Calculated properties

Crystal, Case, Method, Remark, NQCC C_Q for ¹⁷O [MHz]
non-crystalline Ga-Zn oxide of metal composition Ga:Zn = 1:1, "O atom (bonded to 1 Ga and 2 Zn; 2.77 Å from the defect) at an O vacancy holding one H (charge +1; as H on metal; the missing O was bonded to 1 Ga and 2 Zn; nearest metals Ga at 1.7 Å, Zn at 2.0 Å, Zn at 2.2 Å, Zn at 2.9 Å and Zn at 3.8 Å)", HSE06 on r2SCAN geometries, such values missed their lab check; a learned potential made the glass, 5.50